{"formula": "ordered AlP0.5As0.5", "sg": "#156", "case": "-0.75% biaxial strain parallel to (0001)", "xc": "MACE-MPA-0+D3(BJ) (machine-learned potential)", "energy relative to the unstrained cell [meV/atom]": 1.359, "mean in-plane stress, positive in tension [GPa]": -1.371}
{"formula": "ZnCd2S2Se", "sg": "#156", "case": "+0.75% biaxial strain parallel to (0001)", "xc": "SevenNet-0 (machine-learned potential)", "energy relative to the unstrained cell [meV/atom]": 0.716, "mean in-plane stress, positive in tension [GPa]": 0.600}
{"formula": "AlScLa2O6", "sg": "#148", "case": "+1.6% biaxial strain in (0001), no Poisson relaxation", "xc": "PBE", "energy relative to the unstrained cell [meV/atom]": 7.664, "mean in-plane stress, positive in tension [GPa]": 6.172}
{"formula": "zinc-blende InP", "sg": "F-43m", "case": "-2% uniaxial strain along [110]", "xc": "PBE", "energy relative to the unstrained cell [meV/atom]": 2.881, "uniaxial stress, positive in tension [GPa]": -1.746}
{"formula": "Sn2GeSiO8", "sg": "I-4", "case": "+1.5% biaxial strain in the (100) plane, other dimensions held", "xc": "PBEsol", "energy relative to the unstrained cell [meV/atom]": 5.076, "mean in-plane stress, positive in tension [GPa]": 5.678}
{"formula": "SnSi2", "sg": "Cm", "case": "+2.4% uniaxial strain along [100]", "xc": "GFN1-xTB (tight binding)", "energy relative to the unstrained cell [meV/atom]": 4.037, "uniaxial stress, positive in tension [GPa]": 2.171}
{"formula": "LaLuO3 (lanthanum lutetium oxide)", "sg": "#156", "case": "-2.4% biaxial strain in (0001), no Poisson relaxation", "xc": "LDA", "energy relative to the unstrained cell [meV/atom]": 22.23, "mean in-plane stress, positive in tension [GPa]": -10.93}
{"formula": "ordered In1.5Al0.5O3", "sg": "#146", "case": "+1.2% biaxial strain parallel to (0001)", "xc": "PBE", "energy relative to the unstrained cell [meV/atom]": 3.496, "mean in-plane stress, positive in tension [GPa]": 4.099}
{"formula": "ordered Hf0.75Zr0.25O2", "sg": "#38", "case": "+3.38% shear, axes [010] and [100]", "xc": "PBE", "energy relative to the unstrained cell [meV/atom]": 6.720, "shear stress [GPa]": 5.626}
{"formula": "Sn4ZrS8Se2", "sg": "#156", "case": "+1% biaxial strain parallel to (0001)", "xc": "PBE+D3(BJ)", "energy relative to the unstrained cell [meV/atom]": 1.950, "mean in-plane stress, positive in tension [GPa]": 1.384}
{"formula": "MgZnO2", "sg": "Pmc21", "case": "-2% uniaxial strain along [100]", "xc": "PET-OMat-S+D3(BJ) (machine-learned potential)", "energy relative to the unstrained cell [meV/atom]": 2.015, "uniaxial stress, positive in tension [GPa]": -2.721}
{"formula": "ZnCd2Te3", "sg": "#8", "case": "uniaxially strained by -1% along [001]", "xc": "Stillinger-Weber (force field)", "energy relative to the unstrained cell [meV/atom]": 0.554, "uniaxial stress, positive in tension [GPa]": -0.547}
{"formula": "ordered Mg0.2Zn0.8O", "sg": "#166", "case": "-0.5% biaxial strain parallel to (0001)", "xc": "r2SCAN", "energy relative to the unstrained cell [meV/atom]": 0.589, "mean in-plane stress, positive in tension [GPa]": -1.863}
{"formula": "MoW2S3Se3", "case": "freestanding sheet, +2.4% in-plane uniaxial strain perpendicular to the shortest lattice vector", "xc": "PET-MAD-S 1.6 (machine-learned potential)", "energy relative to the unstrained cell [meV/atom]": 6.446, "uniaxial stress, positive in tension [N/m]": 2.761}
{"formula": "zinc-blende GaSb", "sg": "F-43m", "case": "-1% biaxial strain in the (001) plane", "xc": "PBE", "energy relative to the unstrained cell [meV/atom]": 1.577, "mean in-plane stress, positive in tension [GPa]": -0.794}
{"formula": "NbRuO4", "sg": "#65", "case": "+2.25% shear, axes [100] and [010]", "xc": "MACE-MPA-0 (machine-learned potential)", "energy relative to the unstrained cell [meV/atom]": 0.509, "shear stress [GPa]": 0.636}
{"formula": "matlockite-type yttrium oxychloride", "case": "+3% biaxial strain parallel to (110)", "xc": "PBE", "energy relative to the unstrained cell [meV/atom]": 11.30, "mean in-plane stress, positive in tension [GPa]": 3.356}
{"formula": "C49 titanium disilicide", "sg": "#63", "case": "+1.5% biaxial strain parallel to (001)", "xc": "PBEsol", "energy relative to the unstrained cell [meV/atom]": 4.858, "mean in-plane stress, positive in tension [GPa]": 3.836}
{"formula": "orthorhombic NiGe", "sg": "Pnma", "case": "+3% shear strain between [100] and [010]", "xc": "PET-MAD-S 1.6 (machine-learned potential)", "energy relative to the unstrained cell [meV/atom]": 3.989, "shear stress [GPa]": 3.220}
{"formula": "BeCl2 (beryllium chloride)", "sg": "#164", "case": "uniaxially strained by +0.8% along [1-100]", "xc": "PBE+D3(BJ)", "energy relative to the unstrained cell [meV/atom]": 0.287, "uniaxial stress, positive in tension [GPa]": 0.651}
{"formula": "ordered CdSe0.5Te0.5", "sg": "#115", "case": "-2.4% biaxial strain parallel to (001)", "xc": "PBE+SOC", "energy relative to the unstrained cell [meV/atom]": 4.471, "mean in-plane stress, positive in tension [GPa]": -0.933}
{"formula": "Al4Ga2PAs5", "sg": "#156", "case": "+2.4% shear, axes [0001] and [1-100]", "xc": "PBEsol+D3(BJ)", "energy relative to the unstrained cell [meV/atom]": 1.267, "shear stress [GPa]": 0.768}
{"formula": "Co4CaO8", "sg": "#166", "case": "uniaxially strained by +1% along [0001]", "xc": "PET-OMat-S (machine-learned potential)", "energy relative to the unstrained cell [meV/atom]": 0.339, "uniaxial stress, positive in tension [GPa]": 0.960}
{"formula": "MgIn", "sg": "P4/mmm", "case": "-2% biaxial strain in the (110) plane", "xc": "AM05", "remark": "doubtful", "energy relative to the unstrained cell [meV/atom]": 6.082}